First-principles data

Calculations on a free-standing 2D crystal of BiTe2Br4 [No. 2] (1 layer) with HSE06+D3 yield an average nearest-neighbour interatomic distance of 2.743 angstrom, a separation of the outermost nuclei along the surface normal of 3.987 angstrom, a lattice parameter along the a axis of 7.427 angstrom and a b-axis length of 11.53 angstrom.